Computed values

According to r2SCAN + T-matrix and Boltzmann transport, a C atom occupying a Ga lattice site in zinc-blende gallium arsenide (space group #216) (+1 charge state, excluding phonon scattering by free carriers) (remark: this method missed its lab check on dopants that give free carriers; the defect's scattering is probably a little low) has a 300 K lattice thermal conductivity at a defect density of 1E17 cm-3 of 42.5 W/mK, a κph (T = 300 K, n_def = 1 × 10¹⁸ cm⁻³) of 42.3 W/mK, a κL at 300 K with 1 × 10¹⁹ defects/cm³ of 40.1 W/mK, a lattice thermal conductivity at 300 K for a defect concentration of 1 × 10²⁰ cm⁻³ of 29.8 W/mK and a lattice part of the thermal conductivity at 300 K with 1 × 10²¹ defects per cm³ of 15.1 W/mK.
According to PBEsol + Boltzmann transport with a constant mean free path, CsCu4Se3 (space group P4/mmm) (r2SCAN structure) (remark: the same calculation in r2SCAN missed its lab check; so anisotropic that a polycrystal's value can lie far from the mean) has an apparent carrier concentration from the magnitude of the mean Hall coefficient at 295 K of 0.528 ×10²² cm⁻³ and a Hall mobility per nm of mean free path at 295 K of 3.55 cm2/V·s.
At the harmonic transition-state theory on optB88-vdW//rev-vdW-DF2 level, the reaction SiHF2* → SiHF* + F* on Ir(211) (remark: the same calculation in rev-vdW-DF2 missed its lab check on barriers) shows a base-10 logarithm of the forward reaction rate constant in s⁻¹ at 200 °C of 2.0, a base-10 logarithm of the forward reaction rate constant in s⁻¹ at 300 °C of 3.9, a base-10 logarithm of the forward reaction rate constant in s⁻¹ at 400 °C of 5.2 and a log₁₀(k_−1/s⁻¹), reverse step, per site with θ = 1 for each reacting adsorbate, T = 300 °C of 7.6.
According to PBEsol on r2SCAN+rVV10 geometries, a free-standing (110) film of 12 cation layers cut from tetragonal (P42/nmc) Hf0.5Zr0.5O2 (indexed on a 3.6 × 3.6 × 5.2 Å cell, Hf and Zr in alternate planes, bare) (remark: not checked against measurements) has a relative energy of the parent bulk polymorph, referenced to bulk monoclinic P21/c of 106.6 meV per cation.
According to ωB97M(2)//PBE0-D3(BJ), gaseous TaCl3 (remark: a ground state's spin is unsure) has an E(triplet) − E(singlet) of 6.4 kJ mol⁻¹.
According to transition-state theory on r2SCAN+rVV10, the reaction O-TaCl4* + BH3 → O-TaHCl3* + BH2Cl (ligand swap with a co-reactant; following O-H* + TaCl5 → O-TaCl4* + HCl; the grafted Ta is bonded to one O and one OH of the surface) on α-cristobalite SiO2(101) with 4.9 single Si-OH groups per nm² (A = 1.63 nm² per surface cell) (remark: not checked against measurements; the products lie above the transition state; the saddle may be that of another motion) has a log₁₀ of the first-order rate constant for reaction from the adsorbed state, in s⁻¹, at 300 °C of 5.4 and a log₁₀ of the first-order rate constant for reaction from the adsorbed state, in s⁻¹, at 400 °C of 6.9.
At the r2SCAN + Landauer transport level, the Σ55 (756)[11-2] symmetric tilt grain boundary in fcc Al (remark: this method missed its lab check) shows a specific resistance of 0.320 fΩ m², a ⟨R⟩, average electron reflection probability of 30.8 % and a ballistic Landauer conductance per unit area of 0.9652 ×10¹⁵ S/m².
According to harmonic transition-state theory on rev-vdW-DF2, the reaction H2O* + I* → HI* + OH* on Si-terminated TaSi2(10-12) (remark: this method missed its lab check on barriers; the surface itself rearranges) has a 200 °C forward rate constant per site at unit coverages, log10(k/s⁻¹) of 4.7, a 300 °C forward rate constant per site at unit coverages, log10(k/s⁻¹) of 6.0 and a 400 °C forward rate constant per site at unit coverages, log10(k/s⁻¹) of 6.8.